Simulation summary

Task: estimate the HSE06 on r2SCAN geometries result for an O atom (bonded to 3 In; to 3 In and 1 Zn without the defect; 3.77 Å from the defect) at an O vacancy (charge +2; the missing O was bonded to 1 In, 1 Ga and 2 Zn; nearest metals Zn at 2.2 Å, In at 2.5 Å, Ga at 2.7 Å, Zn at 3.0 Å and In at 3.5 Å) in non-crystalline InGaZnO4 formed by cooling at 3 kelvin per picosecond (remark: such values missed their lab check; a learned potential made the glass; includes a lasting rearrangement of the glass).
Answer: quadrupole coupling C_Q of ¹⁷O 5.81 MHz